carbon atom replacing selenium in a free-standing 1T-HfSe2 monolayer | HSE06 (remark: a shallow level, mostly set by the cell's size; depends on the cell's size; one charge is never the lowest in HSE06 (negative U); such values missed their lab check) | transition level above valence band (-1/-2) 0.51 eV | transition level below conduction band (-1/-2) 0.85 eV | transition level relative to the vacuum level (-1/-2) -5.62 eV
free-standing 2H-WS2 monolayer with Cl replacing one S atom and a neighbouring S atom missing from the same plane | r2SCAN+rVV10 (remark: such values missed their lab check) | transition level above valence band (+1/0) 0.78 eV | transition level below conduction band (+1/0) 1.19 eV | transition level relative to the vacuum level (+1/0) -5.17 eV | transition level above valence band (0/-1) 1.83 eV | transition level below conduction band (0/-1) 0.14 eV | transition level relative to the vacuum level (0/-1) -4.12 eV
Ge_Sn defect in a free-standing SnO monolayer | r2SCAN+rVV10 (remark: one charge is never the lowest in HSE06 (negative U); such values missed their lab check) | transition level above valence band (+1/0) 0.08 eV | transition level below conduction band (+1/0) 3.33 eV | transition level relative to the vacuum level (+1/0) -5.77 eV
Co_Mo+V_S defect complex in free-standing 2H-MoS2 single layer | r2SCAN+rVV10+SOC (remark: such values missed their lab check) | transition level above valence band (+1/0) 0.22 eV | transition level below conduction band (+1/0) 1.51 eV | transition level relative to the vacuum level (+1/0) -5.90 eV | transition level above valence band (0/-1) 1.23 eV | transition level below conduction band (0/-1) 0.50 eV | transition level relative to the vacuum level (0/-1) -4.89 eV
cubic SrTiO3 [Pm-3m], S on O's site | HSE06 (remark: the host's gap is unsure) | transition level above valence band (+4/0) 1.63 eV | transition level below conduction band (+4/0) 1.70 eV
β-Si3N4 [P6_3/m], germanium–vacancy complex (Ge_Si–Vac_N), on the N site with 3 Si neighbours at a mean 1.74 Å, net spin 1 μB at charge -2 and 0 μB at charge -3, in a metastable form at charge -3 | HSE06 | transition level above valence band (-2/-3) 4.87 eV | transition level below conduction band (-2/-3) 0.90 eV
magnesium oxide (MgO) [Fm-3m], boron–vacancy complex (B_Mg–Vac_O), in its lowest form at each charge | DD-r2SCAN (remark: not checked against measurements) | transition level above valence band (+3/+2) 3.76 eV | pressure coefficient of the transition level's height above the valence band (+3/+2) -26 meV/GPa | pressure coefficient of the transition level's depth below the conduction band (+3/+2) 91 meV/GPa
silicon atom replacing sulfur in a free-standing 1T-HfS2 monolayer | r2SCAN+rVV10 (remark: a shallow level, mostly set by the cell's size; depends on the cell's size; one charge is never the lowest in HSE06 (negative U); such values missed their lab check) | transition level above valence band (+2/+1) 1.05 eV | transition level below conduction band (+2/+1) 0.57 eV | transition level relative to the vacuum level (+2/+1) -5.66 eV
zinc indium gallium oxide (ZnInGaO4) [R3m], hydrogen-on-oxygen substitution, on the 3a site with 1 Ga + 3 Zn neighbours at a mean 1.98 Å | r2SCAN with HSE06 band edges + a hydrogenic model with r2SCAN's band mass (remark: the host's gap may be too narrow; this method missed its lab check) | transition level above valence band (+1/0) 3.00 eV | transition level below conduction band (+1/0) 0.03 eV
isolated Ca atom dissolved in bond-switching-generated amorphous SiO2 of standard density, mean over cells' lowest sites | PBEsol on r2SCAN geometries (remark: not checked against measurements; the glass is a bond-switching model) | transition level above valence band (+2/0) 3.40 eV
monoclinic Ga2O3, strontium-on-gallium substitution, on the 4i site with 6 O neighbours at a mean 2.00 Å | HSE06 (remark: a lower state may be missing; the carriers may be the host's own; a charge may not be stable; the host's gap may be too narrow; not checked against measurements) | transition level above valence band (+1/0) 0.22 eV | transition level below conduction band (+1/0) 4.01 eV
an adatom of Al on free-standing monolayer InSe | dielectric-dependent range-separated hybrid r2SCAN (remark: depends on the cell's size; the same atoms are lower as another defect; such values missed their lab check) | transition level above valence band (0/-1) 2.67 eV | transition level below conduction band (0/-1) 0.51 eV | transition level relative to the vacuum level (0/-1) -4.27 eV